First-principles data

Task: estimate the r2SCAN result for Ba4CaSn3O12 (Im-3m).
Answer: shear modulus 62.8 GPa, Young's modulus 161 GPa, Poisson ratio 0.28, density 6.29 g/cm³, hydrostatic bulk modulus 123 GPa and universal anisotropy index 0.31

Task: estimate the r2SCAN result for Y2Ni3PtGa2 (P3m1).
Answer: shear modulus 43.1 GPa, Young's modulus 113 GPa, Poisson ratio 0.32, density 8.42 g/cm³, hydrostatic bulk modulus 98.3 GPa and universal anisotropy index 0.27

Task: estimate the r2SCAN result for Ba8SrPt4 (C2/m).
Answer: shear modulus 8.5 GPa, Young's modulus 22.2 GPa, Poisson ratio 0.30, density 5.47 g/cm³, hydrostatic bulk modulus 18.5 GPa and universal anisotropy index 0.54

Q: What does r2SCAN+U give for Fe2ZrF8 (C2/m)?
A: The shear modulus is 20.0 GPa, the Young's modulus is 54.1 GPa, the Poisson ratio is 0.35, the density is 4.01 g/cm³, the hydrostatic bulk modulus is 50.0 GPa and the universal anisotropy index is 4.7.